We ran DFT (PBEsol) on AgCuLi₂O₄ in Pmm2 and found that its calculated bandgap energy is 0.0 eV.
We ran DFT (PBEsol) on a (100)-oriented CeGeTi surface in I4/mmm (thickness t = 6.0 Å) and found that its net magnetic moment μ is 0.5 μB/atom.
When a (110)-oriented wolframite-type scandium tantalate surface in P2/c (thickness t = 3.7 Å) is calculated with DFT-LDA, the ionisation energy is 7.0 eV.
We ran DFT (PBEsol) on the (110) surface of Mg2Zr2Ti in I4/mmm (8.5 Å film) and found that its electron work function is 3.6 eV.
When a two-dimensional crystal of ClScSe in Pmmn (3-layer slab) is calculated with HSE06+D3, the conduction-band effective mass is 2.17 mₑ.
We ran r2SCAN meta-GGA on a neutral Br monovacancy (V_{Br}) (site 2 of 4) in a sheet of triniobium octabromide (periodic cell with 33 atoms) and found that its distance between the outermost atomic planes is 3.824 Å, its mean radial shift ⟨Δr⟩ of the defect's first neighbours (negative if inward) is 0.138 Å and its maximum host-atom displacement is 0.145 Å.
We ran vdW-DF2 on Cd replacing In (Cd_{In}) (site 2 of 3) in Al₃Ga₂In₃P₈ in Cm (1 in every 6 substituted) (remark: doubtful: it includes the strain energy of another functional's geometry) and found that its energy of substitution is 0.7 eV.
When O₁₆SnTi₃Zr₄ in Pmm2 is calculated with MACE-MPA-0 (machine-learned potential), the average volume per atom is 12 A^3/atom.
We ran MS-B86bl on CaYZn10 in Pmmm and found that its density of states N(E) averaged over approximately EF ± 0.4 eV is 0.309 states/eV per atom.
When Ga substituting for Si in CaMnRuSi2 in I-4m2 (1 in 10) is calculated with HSE06 hybrid DFT, the density of states N(E) averaged over approximately EF ± 0.4 eV is 0.348 states/eV per atom, the spin polarisation near the Fermi level is -15.46 %, the net spin magnetisation per cell is 15.43 Bohr magnetons and the highest spin moment of any atom is 3.800 Bohr magnetons.
We ran WC on a (001)-oriented HgKSe surface in C2/m (thickness t = 21.7 Å) and found that its ionisation energy is 3.3 eV.
When CdCo₈Si₆Zn in R3 is calculated with TM, the density of states N(E) averaged over approximately EF ± 0.4 eV is 0.516 states/eV per atom, the spin polarisation near the Fermi level is -24.77 % and the highest spin moment of any atom is 0.615 Bohr magnetons.
When O₅Sr₂Zn₃ in Immm is calculated with r2SCAN meta-GGA, the calculated Eg (direct) is 1.622 eV.
When NbSe₄W in Cm is calculated with r²SCAN+D3(BJ), the lattice constant a is 5.855 Å, the unit cell dimension b is 3.381 Å, the c lattice constant is 12.96 Å, the density is 7.760 g/cm3, the average nearest-neighbor distance is 2.561 Å and the mean interatomic distance between tungsten and its 6 nearest neighbouring atoms is 2.546 Å.
We ran r2SCAN meta-GGA on a neutral interstitial N atom (Nᵢ) in AlCo₃Ga₂ in P4/mmm (pure-element reservoirs, 24-atom supercell) (remark: doubtful: it includes the strain energy of another functional's geometry) and found that its formation energy is 1.6 eV.
When a neutral W monovacancy (V_{W}) (site 2 of 2) in AlMo₃N₆W₂ in P3m1 (pure-element reservoirs, 48-atom supercell) is calculated with r²SCAN-L (remark: doubtful: it includes the strain energy of another functional's geometry), the formation energy is 1.4 eV.
When Ni₃Ta₄ in Cmmm is calculated with HISS, the density of states N(E) averaged over approximately EF ± 0.4 eV is 0.609 states/eV per atom.
When Co replacing Al (Co_{Al}) in AlC₂O₆Rb in R3̄ (1 in every 4 substituted) is calculated with r2SCAN meta-GGA, the calculated largest spacing between adjacent energy levels near the Fermi level is 2.195 eV and the calculated energy gap between occupied and unoccupied states is 1.005 eV.
When a two-dimensional crystal of Pt₂SSe₃ is calculated with DFT (PBEsol) (remark: doubtful), the ionisation energy is 5.9 eV.
We ran DFT (PBEsol) on a (0001) slab of Co₃Fe₂ (approx. thickness: 8 Å, orientation: {111} (parent cubic basis), substitution: Pd for outermost Co) and found that its average nearest-neighbor distance is 2.371 Å, its distance between the outermost atomic planes is 7.462 Å and its substituent–host nearest-neighbor distance in the film is 2.470 Å.
When a neutral Al-on-Ti antisite defect (Al_{Ti}) in Al₃Ir₂NiTi₃ in P6̄2m (pure-element reservoirs, 27-atom supercell) is calculated with r2SCAN meta-GGA, the formation energy is 0.6 eV.
We ran r²SCAN+rVV10 on a neutral Ni monovacancy (V_{Ni}) in GaLaNi in P6₃/mmc (periodic cell with 24 atoms) and found that its density of states N(E) averaged over approximately EF ± 0.4 eV is 0.962 states/eV per atom.
We ran r2SCAN meta-GGA on the (0001) surface of Pt8Ag in P-31m (13.6 Å film) and found that its E_surf is 1.6 J/m2.
We ran DFT-LDA on the (100) surface of Cd5Se3Te2 in I-4m2 (8.8 Å film) and found that its E_vac − E_CBM is 4.4 eV.
We ran HSE06 hybrid DFT on NbV2Mo3Si2 in C2 and found that its density of states N(E) averaged over approximately EF ± 0.4 eV is 0.323 states/eV per atom and its ΔE_mix vs. R32 V₃Mo₃Si₂ and R32 Nb₃Mo₃Si₂ is 28.48 meV/atom.
We ran r2SCAN meta-GGA on the (100) surface of Cu8Ge in I4/mmm (7.6 Å film) and found that its density of states N(E) averaged over approximately EF ± 0.2 eV is 0.345 states/eV per atom.
When Hf replacing Ti (Hf_{Ti}) in CuRhSnTi in F4̄3m (1 in every 8 substituted) is calculated with DFT-LDA (remark: doubtful: it includes the strain energy of another functional's geometry), the energy of substitution is -0.2 eV.
When the (110) surface of LiTlHgTe2 in C2/m (8.6 Å film) is calculated with N12, the E_vac − E_CBM is 3.2 eV.
We ran DFT-LDA on Sn₃Te in P4/mmm and found that its density of states N(E) averaged over approximately EF ± 0.2 eV is 0.460 states/eV per atom.
When a neutral Cu monovacancy (V_{Cu}) in CuO₆Pd₃ in R3 (periodic cell with 40 atoms) is calculated with HSE06 hybrid DFT, the density of states N(E) averaged over approximately EF ± 0.4 eV is 0.304 states/eV per atom.
We ran HSE06 hybrid DFT on Ir replacing Co (Ir_{Co}) in AlCoCuTa in P4mm (1 in every 8 substituted) (remark: doubtful: the cell isn't fully relaxed) and found that its energy of substitution is -1.6 eV.
We ran HSE06 hybrid DFT on a (100)-oriented Nb₇Ti surface in I4/mmm (thickness t = 9.2 Å) and found that its electron work function is 4.7 eV.